Simulation summary

DFT-PBEsol run on PtPd3Te8 [P-3m1], (10-10) surface, 7.0 Å film finished: surface energy = 0.47 J/m2
PBEsol+D3(BJ) run on Cd3 Hg2 Se1 Te4 [Imm2, #44], (100) surface, film 6.8 angstroms in thickness (remark: doubtful: it includes the strain energy of another functional's geometry) finished: surface energy = 0.52 J/m2